Experiment gives MnSi (P213) a saturation moment per atom of 0.2 μB (magnetization measurement).
Task: estimate the PBE+D2 result for B20 MnSi in P213.
Answer: magnetic moment 0.49 μ_B/atom

Q: What does MACE-MPA-0 (machine-learned potential) give for TiPt3Si3Ge in Pm (-2% uniaxial strain along [010])?
A: The cell volume per atom is 15.5 Å³ per atom.